Compound & Case & Functional & Remark & Result \\
\hline
clean Mo(110) & band of the C-H stretch of CH3 bonded to N (the higher in wavenumber of 2 such; 2 modes per cell) at the reacting site before the step NMe2* → NMe* + CH3* (earlier: NMe2 is adsorbed alone), 1.1 nm² cell & rev-vdW-DF2 & not checked against measurements & IIR per cell (E ⊥ surface) 60 km/mol \\
amorphous oxide with a metal composition of In:Ga:Zn = 5:1:6 & O atom (bonded to 1 In, 1 Ga and 2 Zn; 3.40 Å from the defect) at an O vacancy holding two H (charge +2; as one H on metal and a hydroxyl; the missing O was bonded to 4 Zn; nearest metals Zn at 1.9 Å, Zn at 1.9 Å, Zn at 2.0 Å, Zn at 2.0 Å and Ga at 3.6 Å) & LAK on r2SCAN geometries & such values missed their lab check; a learned potential made the glass & ¹⁷O quadrupolar coupling constant C_Q 2.09 MHz \\